1. orthorhombic Ti6TaAl5 in Cmmm: r2SCAN+rVV10+SOC E_form -0.36 eV per atom
2. hexagonal lutetium iodide in P6_3/m, +1.8% [0001]/[11-20] shear strain: HSE06+D3 theoretical smallest direct gap 3.353 eV, hole eff. mass (directional harmonic avg.) 0.467 mₑ, energy relative to the unstrained structure 0.187 meV atom⁻¹, σ_shear 0.068 GPa [measured: unstrained LuI3 (R-3): band gap = 4.2 eV]